First-principles data

Calculations on the reaction PH2C(CH3)3(g) → PH2* + C(CH3)3* (dissociative adsorption; PH2 goes to the Ge rest atom and C(CH3)3 to the Ge adatom) at an adatom and the nearest rest atom (bare Ge and bare Ge) on 2×2 adatom structure of clean Ge(111) (lateral cell area of 1.66 nm²) with r2SCAN+rVV10 yield a TS distance between the P and Ge atoms that become bonded of 2.44 angstrom, a TS distance between the C and Ge atoms that become bonded of 2.88 angstrom, a TS bond length of the P–C bond that is cleaved of 2.43 angstrom and a lower-bound estimate of the transition structure's imaginary frequency of 139 cm⁻¹.